Computed values

DFT (PBEsol) gives CaSn2S3 in I4/mmm, No. 139 a lowest Γ-point phonon frequency excluding acoustic modes (imaginary reported as negative) of 55.54 cm-1.